Computed values

| Formula | Symmetry | System | Method | Result |
|---|---|---|---|---|
| AgCu | No. 129 | (100)-oriented surface, 5.7 Å film | PBEsol | density of states within about 0.2 eV of the Fermi energy 0.328 states/eV per atom |
| Sn2AsTe | R3m | - | PBEsol | density of states within about 0.2 eV of the Fermi energy 0.467 states/eV per atom; mean magnitude of the group velocity on the Fermi surface 6.727 10⁵ m/s; polycrystalline shear modulus in the Voigt-Reuss-Hill approximation 18.90 GPa; Young's modulus E in the Hill approximation 49.88 GPa; elastic constant C<sub>11</sub> 71.46 GPa; elastic constant C<sub>12</sub> 37.30 GPa |
| Zr<sub>2</sub>NbAg | No. 123 | - | r2SCAN+D3(BJ) | density of states within about 0.2 eV of the Fermi energy 0.987 states/eV per atom; mean magnitude of the group velocity on the Fermi surface 3.530 10⁵ m/s |
| USbS | No. 129 | - | LDA | density of states within about 0.2 eV of the Fermi energy 1.969 states/eV per atom; near-E<sub>F</sub> spin polarization 81.34 %; largest single-site spin moment (m<sub>max</sub>) 2.038 μ_B |